polar Pca2_1 Hf0.5Zr0.5O2(001) slab between the O faces of two RuO2(100) electrodes shorted together, 8 cation planes thick, ordered alloy, rutile RuO2 strained to fit the film, abrupt single-domain model, polarization counted from cubic fluorite, with 1 O added for each outermost cation at its top interface, polarized away from the top interface, at the interface that the polarization points away from by r2SCAN+rVV10 (remark: not checked against measurements; the film reconstructed here) => areal density of contacts from the film's Zr to the electrode's O 3.8 per nm², shortest length of contacts from the film's Zr to the electrode's O 2.22 Å, mean length of contacts from the film's Zr to the electrode's O 2.47 Å, areal density of contacts from the film's Hf to the electrode's O 1.3 per nm², shortest length of contacts from the film's Hf to the electrode's O 2.33 Å, mean length of contacts from the film's Hf to the electrode's O 2.33 Å